crystal, symmetry, case, method, remark, result
bare Mo(110), -, "C atom (bonded to 2 F, and to 3 Mo of the surface) of intact adsorbed CF2, coverage 0.89 per nm²", RPBE ΔSCF on r2SCAN+rVV10 geometries, "its lab check passed, but had no case like this; at best metastable, as a reacted form is lower", "core-level C 1s binding energy (from the Fermi level, calibrated to one measured line) 286.60 eV"
"hydroxylated rutile SnO2(110), with 4.7 terminal OH and 4.7 bridging OH per nm²", -, "ordered monolayer of the aminosilane C14H16F17NSi (O-H* + R-SiMe2(NMe2) → O-SiMe2R* + HNMe2, R = 1H,1H,2H,2H-perfluorodecyl), 2.33 molecules per nm², 1 per cell", optB88-vdW on rev-vdW-DF2 geometries, this kind of calculation missed its lab check; sensitive to the slab's thickness; such changes were mostly too negative, "change in work function on coating (the step in the vacuum level, with no band bending) 0.49 eV"
clean Co(0001), -, "band of the bend of NH bonded to C and two Co (mixed with the bend of CH bonded to two C; the highest in wavenumber of 3 such; one mode per cell) at the reacting site after the step aniline → NHPh* + H* (aniline dissociates at a bond to H), 0.8 nm² supercell", PBEsol, not checked against measurements; the product may have lower forms, "infrared intensity (per cell, field normal to the surface) 0.9 km/mol"
an O vacancy near the interface of SiO2 on Si(001), -, 1.1 Å into the amorphous SiO2 from interface 1, HISS, one site in one model; one charge is only metastable; the same calculation in HSE06 missed its lab check, transition level above valence band of Si (+2/0) -0.54 eV; transition level above valence band of Si (+1/0) -1.79 eV
VN(001)/P4mm-KNbO3(001)/VN(001) capacitor under short-circuit boundary conditions, -, "16 cation planes thick, ending in NbO2 below and KO above, rock-salt VN strained to fit the film, started as one domain, polarized toward the top interface, polarity named as it started, planes counted from the interface that the polarization points away from", r2SCAN+rVV10, "not checked against measurements; the film split into two opposed domains, so its polarization and field are only means", mean cation Bader charge in cation plane 7 2.80 e; mean cation Bader charge in cation plane 8 0.83 e; mean cation Bader charge in cation plane 9 2.79 e; mean cation Bader charge in cation plane 10 0.83 e; mean cation Bader charge in cation plane 11 2.80 e; mean cation Bader charge in cation plane 12 0.83 e
short-circuited Mo(110)/Pca2_1-Hf0.5Zr0.5O2(001)/Mo(110) heterostructure, -, "8 cation planes thick, ordered alloy, bcc Mo strained to fit the film, abrupt single-domain model, polarization counted from cubic fluorite, with Sr in place of all the outermost cations and 1 O removed for each outermost cation at its top interface, at the bottom electrode", LDA on r2SCAN+rVV10 geometries, the same calculation in r2SCAN+rVV10 missed its lab check; includes any change in the interface's bonding, change in the electron barrier on polarization switching (pointing away from the electrode minus toward it) 0.38 eV
a free-standing (201) film of 8 cation layers cut from antipolar orthorhombic (Pbca) ZrO2, -, "indexed on a 10.1 × 5.3 × 5.1 Å cell, with 6 H2O taken up on each face per 75 Å² cell", r2SCAN+rVV10, not checked against measurements; some molecules are loosely bound and turn easily; sensitive to the arrangement of H; the k-mesh can miss a band edge, ionisation energy (mean of both faces) 6.97 eV; electron affinity (mean of both faces) 2.72 eV; calculated band gap (counting any surface states) 4.26 eV
"NH2/NH-terminated β-Si3N4(0001) (6.0 NH2 nm⁻², 6.0 NH nm⁻²)", -, "band of the Si-N stretch of NH2 bonded to Hf and Si (3 modes per cell) at the reacting site before the step N-H* + N-Hf(NH2)3* → (N)2Hf(NH2)2* + NH3 (earlier: HfCl4 binds at N-H and loses Cl as HCl, then NH3 replaces the grafted group's Cl with NH2, releasing HCl (three times)), 1.5 nm² supercell", r2SCAN+rVV10, not checked against measurements, "infrared intensity (per cell, field normal to the surface) 17 km/mol"
monoclinic HfO2, "P2_1/c, #14", "complex formed by a substitutional S impurity at the O site and a substitutional Ta impurity at the Hf site, charge 0, spin 1/2, on the O site with 3 Hf at a mean 2.08 Å, about C1 symmetry, nucleus: O with 1 Ta at 2.11 Å and 3 Hf at 2.15 to 2.24 Å, 2.11 Å from the atom with the most spin", HSE06, -, isotropic ¹⁷O hyperfine coupling a -0.52 MHz; axial ¹⁷O hyperfine coupling b (A∥ = a + 2b) -3.05 MHz; quadrupole coupling eQVzz/h of ¹⁷O 0.96 MHz; field-gradient asymmetry η 0.53; net spin on the atom (in its Voronoi cell) 0.027 electrons; net p spin on the atom (in its PAW sphere) 0.004 electrons
amorphous Ta3N5, -, "reaction Ta-N + CH3OH → Ta-OCH3 + H-N of one molecule with one Ta-N bond, at one 1.91 Å bond picked for a low product, with the attacked Ta bonded to 6 N, and the leaving N to 3 Ta at angles of 95° and 112° to the bond", r2SCAN+rVV10, a learned potential made the glass; other bonds change too; the molecule falls apart with no barrier; the attacked bond doesn't fully break, zero-point correction to the reaction energy (from the free gas and the empty glass) 0.13 eV
Co in place of Al at the NiAl(110) / 3C-SiC(111) (Si-terminated) coincidence interface, -, "A = 1.16 nm² per solute, coincidence lattice of 10:14 surface meshes, azimuthal rotation 10.9°, SiC strained by 1.4% and -0.6%", r2SCAN, "not checked against measurements; an idealized interface, with no sites tried inside the SiC", segregation energy from a substitutional site in bulk NiAl (negative if bound) (most stable site) -0.30 eV
O vacancy in amorphous In–Sc–O with a cation ratio In:Sc of 5:1, -, -, HSE06 (relaxed in HSE06), a learned potential made the glass; not checked against measurements, "standard deviation over sites of the lowest single-hop barrier (charge +2, the vacancy moves) 0.41 eV"
Ge, -, "complex formed by a S substitutional and the O interstitial, experimental lattice parameters, charge state +1, Cs symmetry", PBEsol, the cell may be too small, "mean distance from O to 2 Ge neighbours (for the defect's O, 64-site cell, one k-point) 1.780 Å; mean distance from S to 2 Ge neighbours (for the defect's S, 64-site cell, one k-point) 2.403 Å"
inward hopping of O at the Ru (0001) facet, -, "O_ads → O_sub for the weakest-bound of 6 adatoms per cell (10.5 atoms nm⁻²), minimum-energy sites, subsurface site taken within the first 2.15 Å, coadsorbates staying on the surface", rev-vdW-DF2, not checked against measurements, overall barrier (without zero-point energy) 3.88 eV; zero-point correction to the barrier -0.02 eV; rate prefactor (300 °C) 6.2e+12 s⁻¹
wurtzite GaN, P63mc, "Mn on Ga's site next to a vacancy of N, charge -1, spin 2, about C1 symmetry, nucleus: Mn with 3 N at 2.10 to 2.14 Å, part of the defect and with the most spin", PBEsol on HSE06 geometries, not checked against measurements; may be spin-contaminated, quadrupole coupling eQVzz/h of ⁵⁵Mn -37.7 MHz
reaction Ni(EtCp)2* → Ni(EtCp)* + (EtCp)* on Ni/Si-terminated NiSi(111) precovered with 1.3 (EtCp) per nm², -, 1.54 nm² surface supercell, harmonic transition-state theory on r2SCAN+rVV10//rev-vdW-DF2, the same calculation in rev-vdW-DF2 missed its lab check on clean surfaces' barriers; any barrier to entering the layer is left out; DFT didn't follow the whole path, "log10 of the reaction probability per collision from the gas (300 °C, if the layer doesn't block it) -1.3"
the reaction Ni(tmeda)Cl2(g) + BH3(g) → Ni(s) + BHCl2(g) + 2 C2H2(g) + 2 HCN(g) + 6 H2(g), -, tmeda: tetramethylethylenediamine, optB88-vdW//rev-vdW-DF2, "this method missed its lab check, putting depositions too far uphill", electronic reaction energy 8.39 eV; reaction free energy with each gas at 1 bar (200 °C) 0.51 eV; reaction free energy with each gas at 1 bar (300 °C) -0.81 eV; reaction free energy with each gas at 1 bar (400 °C) -2.14 eV
InN in the P63mc structure containing 8.9×10²⁰ tellurium impurities per cubic centimeter on 2.78% of the nitrogen lattice positions, -, "neutral dopants in a periodic supercell, undoped r2SCAN lattice parameters, without SOC", LAK on r2SCAN geometries, not checked against measurements, number of free electrons per dopant 1
bare W(110), -, "C atom (bonded to 3 H and N; one of 8 alike) of intact adsorbed Zr(NMe2)4, coverage 0.88 per nm²", PBEsol ΔSCF on r2SCAN+rVV10 geometries, "its lab check passed, but had no case like this; at best metastable, as a reacted form is lower", "core-level C 1s binding energy (from the Fermi level, calibrated to one measured line) 285.46 eV"
"Si(110), with one H on each top Si atom", -, "etch step (*Si)(*SiH)2SiI + I(g) → (*SiH)2SiI2 + *Si• (I• breaking the Si-Si back bond), 1.25 nm² cell", RPBE//r2SCAN+rVV10, r2SCAN+rVV10 missed its lab check on barriers; semilocal DFT tends to lower or remove radicals' barriers, activation barrier (from the adsorbed state) 0.90 eV; reverse barrier 0.59 eV
reaction Co(tmeda)Cl2* → Co(CH3N(CH2)CH2CH2N(CH3)CH3)Cl2* + H* on Co/Si-terminated CoSi(100) precovered with 6.4 Cl per nm², -, "1.56 nm² cell, tmeda: tetramethylethylenediamine", harmonic transition-state theory on r2SCAN+rVV10//rev-vdW-DF2, "the same calculation in rev-vdW-DF2 missed its lab check on clean surfaces' barriers; the energy of spin polarization is rev-vdW-DF2's; the barrier may be too low, as DFT didn't follow the whole path; the slab's lower magnetic state isn't used; may be too fast, as any rise to the separated fragments isn't counted; may be off by tenths of an eV, from the treatment of spin", log10 of the forward rate constant in s⁻¹ (200 °C) -2.5; log10 of the forward rate constant in s⁻¹ (300 °C) 0.3; log10 of the forward rate constant in s⁻¹ (400 °C) 2.3
TaN, "Fm-3m, #225", "free-standing wire, 0.78 nm across and running along [110],, periodic Ta7N7 cell of 14 atoms, current parallel to the wire, at 300 K", PBEsol on rescaled r2SCAN geometries, not checked against measurements, ballistic conductance 3.01 G₀; ballistic conductance per cross-sectional area 0.492 ×10¹⁵ S/m²; ratio to the bulk's ballistic conductance per area 0.295; ratio to the bulk's conductivity (at the same constant relaxation time) 0.136; share of the ballistic conductance in the majority spin channel 50 %
AlN, -, "complex formed by a substitutional Ca impurity at the Al site and a substitutional Mg impurity at the Al site, charge -1, spin 1/2, about Cs symmetry, nucleus: N with 4 Al at 1.86 to 1.91 Å, 2.8 Å from the atom with the most spin, mean of 2 alike", PBEsol on HSE06 geometries, -, isotropic ¹⁴N hyperfine coupling a 2.22 MHz; axial ¹⁴N hyperfine coupling b (A∥ = a + 2b) 3.06 MHz; quadrupole coupling eQVzz/h of ¹⁴N 0.11 MHz; net spin on the atom (in its Voronoi cell) 0.056 electrons
amorphous Al2O3 on amorphous SiO2, -, "O vacancy (charge 0; 0.5 Å into the amorphous Al2O3 from the interface; nearest its centre are Al at 1.4 Å, Al at 1.5 Å and O at 2.1 Å) in a stack", PBEsol on HSE06 geometries, atoms' shifts narrowly missed their lab check; one small model of the interface, "initial-state Al 2p binding-energy shift caused by the defect (one atom 1.4 Å from the defect's centre) 0.04 eV; initial-state Al 2p binding-energy shift caused by the defect (one atom 1.5 Å from the defect's centre) -0.62 eV; initial-state O 1s binding-energy shift caused by the defect (one atom 2.1 Å from the defect's centre) -0.17 eV; initial-state O 1s binding-energy shift caused by the defect (one atom 2.3 Å from the defect's centre) -0.14 eV; initial-state O 1s binding-energy shift caused by the defect (one atom 2.6 Å from the defect's centre) 1.42 eV; initial-state Al 2p binding-energy shift caused by the defect (one atom 2.7 Å from the defect's centre, the lower in value of 2 sorts there) -0.12 eV"
HfZrO4, "Pc, #7", "complex formed by a substitutional Al impurity at the Hf site and a substitutional Ta impurity at the Hf site, atomically ordered alloy, global-minimum geometry for each charge state q", HSE06, the supercell may bias an open shell's anisotropy; not checked against measurements, "lowest principal value of the elastic dipole (positive if it expands the crystal) (charge -1, Fermi level at the valence band top) -9.3 eV; middle principal value of the elastic dipole (positive if it expands the crystal) (charge -1, Fermi level at the valence band top) -7.2 eV; highest principal value of the elastic dipole (positive if it expands the crystal) (charge -1, Fermi level at the valence band top) 1.6 eV"
amorphous oxide of Ga and Zn in the atomic ratio 2:1, -, "O atom (bonded to 2 Ga and 1 Zn; 2.99 Å from the defect) at an O vacancy (charge 0; the missing O was bonded to 3 Ga; nearest metals Ga at 1.5 Å, Ga at 1.9 Å, Ga at 2.2 Å, Ga at 3.1 Å and Zn at 3.4 Å)", LAK on r2SCAN geometries, such values missed their lab check; a learned potential made the glass; includes a lasting rearrangement of the glass, quadrupole coupling C_Q of ¹⁷O 5.54 MHz
a-SiO2 slab carrying 1.4 free OH per nm² of surface, -, "etch step (*O)3Si(OH) + H2O(g) → (*O)2Si(OH)2 + *OH (H2O breaking the Si-O back bond), at the Si atom initially coordinated to four O atoms at 1.62, 1.63, 1.65 and 1.66 Å, breaking the 1.66 Å bond, 1.45 nm² supercell", rev-vdW-DF2//r2SCAN+rVV10, "r2SCAN+rVV10 missed its lab check on barriers; one patch of a glass that a learned potential made; one site of one small amorphous model; the surface is metastable, as it has a lower form", activation barrier (from the adsorbed state) 0.59 eV; transition-state energy (relative to the separated reactants) -0.12 eV; reverse barrier 1.35 eV
amorphous oxide of Ga and Zn in the atomic ratio 1:1, -, "Zn atom (bonded to 5 O; 3.99 Å from the defect) at an O vacancy with one H 4.0 Å away (charge -1; as H on metal; the missing O was bonded to 2 Ga and 2 Zn; the metals nearest to the vacant site are Ga at 1.3 Å, Zn at 1.8 Å, Zn at 2.1 Å, Zn at 3.2 Å and Zn at 3.4 Å)", r2SCAN, "not checked against measurements; a learned potential made the glass; metals trap two of the electrons; without the cell's charged background, about 0.2 eV higher per unit of positive charge; with the core hole its sign may differ", initial-state Zn 1s binding-energy shift (relative to its element's mean in the defect-free film) 0.20 eV; initial-state Zn 1s binding-energy shift (relative to the same atom without the defect) 0.06 eV
GeSe in the amorphous state, -, "reaction Ge-Ge + H2 → Ge-H + H-Ge of one molecule with one Ge-Ge bond, for one 2.72 Å bond taken as typical, between an attacked Ge with 2 Se and 1 Ge nearest neighbours and a leaving Ge with 2 Se and 2 Ge at 114°, 115° and 127° to the bond", rev-vdW-DF2 on r2SCAN+rVV10 geometries, not checked against measurements; a learned potential made the glass, energy of the molecule beside the bond before it reacts (relative to the free gas and the empty glass) 0.04 eV
ZnSnO3 in the amorphous state, -, "reaction Sn-O + H2 → Sn-H + H-O of one molecule with one Sn-O bond, lowest of all such bonds tested", r2SCAN+rVV10, this method missed its lab check on reaction energies; a learned potential made the glass; the search is unsure in glasses with a metal; reducing the cations instead may be far more favourable; the attacked bond doesn't fully break, "reaction energy (from the free gas and the empty glass, negative if favourable) 0.04 eV"
"Zr/Pt(100), single adatom at a close-packed step", -, -, r2SCAN+rVV10, "the adatom is metastable, as it's lower once it enters or rearranges the surface; the program warned about an electronic state", energy at the step's foot relative to the terrace -0.503 eV
"Hf adatom on porous free-standing graphene lacking one six-atom ring, the 6 dangling-bond edge atoms each capped by one F", -, -, RPBE on r2SCAN+rVV10 geometries, the same calculation in r2SCAN+rVV10 missed its lab check; a lower state that displaces an atom of the sheet isn't counted, "binding energy (at its deepest site, against the free atom, positive if bound) 1.22 eV; energy relative to an adatom on the pristine sheet (at its deepest site) -0.33 eV"